First-principles data

We ran r2SCAN on fergusonite YNbO4 in C2/c and found that its average nearest-neighbor distance around Y (CN = 8) is 2.359 Å.